When the neutral O vacancy (next to 2 Al, 1 V and 1 Zn) in zinc vanadium aluminum oxide ZnVAlO<sub>4</sub> in Imma, No. 74 (28-atom host supercell, chemical potentials taken from the elemental phases) is calculated with GGA-PBEsol, the defect formation energy is 5.27 eV.
When neutral S on the Sn site in titanium tin sulfide TiSnS<sub>4</sub> in P222<sub>1</sub>, No. 17 (24-atom host supercell, chemical potentials taken from the elemental phases) is calculated with GGA-PBEsol, the defect formation energy is 1.65 eV.
When neutral Cu on the Ir site in Ru-Ir-Cu-Al compound Ru<sub>3</sub>IrCu<sub>2</sub>Al<sub>6</sub> in P4mm, No. 99 (48-atom host supercell, chemical potentials taken from the elemental phases) is calculated with vdW-DF2 (remark: doubtful: it includes the strain energy of another functional's geometry), the defect formation energy is 1.39 eV.
When the neutral Sr vacancy in strontium manganese iron oxide Sr<sub>2</sub>MnFeO<sub>6</sub> in P4/mmm, No. 123 (40-atom host supercell, chemical potentials taken from the elemental phases) is calculated with GGA-PBEsol, the defect formation energy is 7.96 eV.
When the neutral O vacancy (next to 2 Zr) in barium zirconium tin oxide Ba<sub>2</sub>ZrSnO<sub>6</sub> in P4/mmm, No. 123 (30-atom host supercell, chemical potentials taken from the elemental phases) is calculated with r²SCAN, the defect formation energy is 7.07 eV.
We ran r²SCAN on neutral Au on the Zn site in La-Y-Au-Zn compound LaYAuZn in F-43m, No. 216 (32-atom host supercell, chemical potentials taken from the elemental phases) and found that its defect formation energy is -1.14 eV.
When neutral H at an interstitial site in palladium boride Pd<sub>6</sub>B in C2/c, No. 15 (supercell of 42 atoms, under boron-rich conditions) is calculated with PET-OMAD-S (machine-learned potential), the defect formation energy is -0.30 eV.
When the neutral Sb vacancy (site 6 of 6) in gallium aluminum antimonide Ga<sub>5</sub>AlSb<sub>6</sub> in Pm, No. 6 (24-atom host supercell, chemical potentials taken from the elemental phases) is calculated with LDA (remark: doubtful: it includes the strain energy of another functional's geometry), the defect formation energy is 3.08 eV.
We ran SevenNet-l3i5 (machine-learned potential) on a neutral Si vacancy in Ge11Si in C2 (48-atom cell, Si-rich) and found that its defect formation energy is 1.39 eV.
When the neutral Ni vacancy in palladium nickel selenide Pd<sub>2</sub>NiSe<sub>4</sub> in Imma, No. 74 (28-atom host supercell, chemical potentials taken from the elemental phases) is calculated with HSE (remark: doubtful: it includes the strain energy of another functional's geometry), the defect formation energy is 2.55 eV.
We ran MS-B86bl on the neutral O vacancy (2-fold site) in mercury pyroantimonate (Hg<sub>2</sub>Sb<sub>2</sub>O<sub>7</sub>) in Fd-3m, No. 227 (44-atom host supercell, chemical potentials taken from the elemental phases) (remark: doubtful: it includes the strain energy of another functional's geometry) and found that its defect formation energy is 2.80 eV.
We ran GGA-PBEsol on the neutral Co vacancy in cobalt nickel germanide CoNi<sub>3</sub>Ge<sub>4</sub> in Pm, No. 6 (32-atom host supercell, chemical potentials taken from the elemental phases) and found that its defect formation energy is 1.15 eV.
When neutral Ru on the Ga site in Mn-Ru-Ni-Ga compound MnRuNiGa in F-43m, No. 216 (32-atom host supercell, chemical potentials taken from the elemental phases) is calculated with MACE-MPA-0 (machine-learned potential), the defect formation energy is 2.16 eV.
When a neutral Pd vacancy (next to 2 Al, 6 Au and 5 Pd) in Pd6Au5Al in Immm (24-atom cell, from the pure elements) is calculated with r²SCAN, the defect formation energy is 1.15 eV.
We ran rMS-RPBEl on the neutral Te vacancy (site 1 of 2) in lead tin telluride PbSn<sub>2</sub>Te<sub>3</sub> in Immm, No. 71 (30-atom host supercell, chemical potentials taken from the elemental phases) (remark: doubtful: it includes the strain energy of another functional's geometry) and found that its defect formation energy is 1.85 eV.
When the neutral Ga vacancy (site 2 of 3) in Ga<sub>7</sub>P<sub>6</sub>As in R3, No. 146 (28-atom host supercell, chemical potentials taken from the elemental phases) is calculated with LDA (remark: doubtful: it includes the strain energy of another functional's geometry), the defect formation energy is 4.26 eV.
When the neutral Mg vacancy (site 1 of 2) in magnesium tantalum titanium nitride Mg<sub>4</sub>Ta<sub>3</sub>TiN<sub>8</sub> in R-3m, No. 166 (32-atom host supercell, chemical potentials taken from the elemental phases) is calculated with r2SCAN+SOC (remark: doubtful: it includes the strain energy of another functional's geometry), the defect formation energy is 1.85 eV.
When the neutral O vacancy (site 3 of 4) in lithium aluminum gallium oxide Li<sub>3</sub>AlGa<sub>2</sub>O<sub>6</sub> in Cm, No. 8 (36-atom host supercell, chemical potentials taken from the elemental phases) is calculated with MS-PBEl (remark: doubtful: it includes the strain energy of another functional's geometry), the defect formation energy is 4.93 eV.
We ran HSE on a neutral C vacancy in Sc4CN in P2/m (24-atom cell, from the pure elements) (remark: doubtful: it includes the strain energy of another functional's geometry) and found that its defect formation energy is 2.30 eV.
We ran HSE on the neutral Sc vacancy (next to 4 Hf and 8 Zr) in ordered ScHf<sub>0.5</sub>Zr<sub>2</sub>Ti<sub>0.5</sub> in P4/mmm, No. 123 (32-atom host supercell, chemical potentials taken from the elemental phases) (remark: doubtful: it includes the strain energy of another functional's geometry) and found that its defect formation energy is 2.43 eV.
When a neutral Si interstitial in Ti10Si7 in P-31m (34-atom cell, Si-rich) is calculated with MACE-MPA-0 (machine-learned potential), the defect formation energy is -0.30 eV.
When a neutral Sn vacancy in SnTe in P-3m1 (36-atom cell, Te-rich) is calculated with PET-MAD-S 1.6 (machine-learned potential), the defect formation energy is -0.39 eV.
When the neutral Mg vacancy in magnesium indium selenide (MgIn<sub>2</sub>Se<sub>4</sub>) in P-42m, No. 111 (28-atom host supercell, chemical potentials taken from the elemental phases) is calculated with HSE (remark: doubtful: it includes the strain energy of another functional's geometry), the defect formation energy is 4.43 eV.
When a neutral In interstitial in In6P2AsSb3 in Pmm2 (24-atom cell, from the pure elements) is calculated with MS-B86bl (remark: doubtful: it includes the strain energy of another functional's geometry), the defect formation energy is 1.73 eV.